DFT results

[r2SCAN with semicore states] low-density non-crystalline InGaZnO4 (mass density 5.24 g/cm³), O atom (bonded to 1 In and 2 Ga at 1.85 to 2.09 Å), undefected host, quenched structure no. 5 (remark: such values missed their lab check; a learned potential made the glass): quadrupole coupling C_Q of ¹⁷O = 5.42 MHz